Calculated properties

r2SCAN+U gives ZnFeGeO$_4$ [#91] a largest sphere-integrated spin magnetisation of 3.45 Bohr magnetons and an energy difference E$_{non}$-AM − E$_{AM}$ between the most stable non-altermagnetic and altermagnetic orders of -2.4 meV per magnetic atom.
DFT-r2SCAN predicts that NaLiPdO$_2$ [#44] has a volume per atom of 12.2 A^3/atom.